triclinic In7P2Sb5 (space group P1, No. 1) was studied in DFT-LDA, where its theoretical gap between filled and empty levels equals 0.000 eV.